Calculated properties

HSE06 on r2SCAN geometries predicts that substitutional B on the Si site at the core of a vacancy-type Frank partial in Si (silicon) [Fd-3m, #227] (Burgers vector 1/3⟨111⟩, line along ⟨110⟩, fault plane (111), core structure: 5/7 ring, with every atom fourfold, one defect per 15.4 Å of line) (remark: the same calculation in r2SCAN missed its lab check) has a segregation energy to the dislocation for charge state -1, sign chosen so that positive means attraction of 0.74 eV. HSE06 on r2SCAN geometries predicts that nitrogen on the carbon sublattice at the C-core 90° Shockley partial dislocation in SiC (silicon carbide) [F-43m, #216] (Burgers vector 1/6⟨112⟩, line along ⟨110⟩, glide plane (111), core structure: glide set, with the double-period reconstruction, one defect per 12.3 Å of line) (remark: the same calculation in r2SCAN missed its lab check in Si) has a segregation energy to the dislocation for charge state +1, sign chosen so that positive means attraction of 0.48 eV.